* zirconium platinum sulfide ZrPtS4 [P2/m]: PBE+D3(BJ) formation energy -0.96 eV per atom
* Ho3Mn4Ge6 [I4/mmm]: DFT-PBE formation energy -0.46 eV per atom
* Ga5P2As2Sb [R3m]: DFT-PBE formation energy -0.30 eV per atom
* Zn5S4Se [R3m]: PBE+D3(BJ) (remark: doubtful: it includes the strain energy of another functional's geometry) formation energy -0.80 eV per atom
* cubic perovskite cesium lead fluoride: DFT-r2SCAN formation energy -2.69 eV per atom
* W-Ru compound W7Ru [P-4m2]: PET-OMat-S (machine-learned potential) formation energy 0.16 eV per atom
* zirconium aluminum carbide Zr3Al3C5 [P6_3/mmc]: DFT-PBE (remark: doubtful: it includes the strain energy of another functional's geometry) formation energy -0.62 eV per atom
* PbGe2SiO8 [C2]: DFT-PBE formation energy -1.65 eV per atom